First-principles data

* LaCu<sub>2</sub>Sb<sub>2</sub>S<sub>2</sub>O<sub>4</sub> (space group I4/mmm), neutral Cu vacancy defect, supercell of 44 atoms: r²SCAN+D3(BJ) DOS near E<sub>F</sub> (about ±0.4 eV) 0.363 states/eV per atom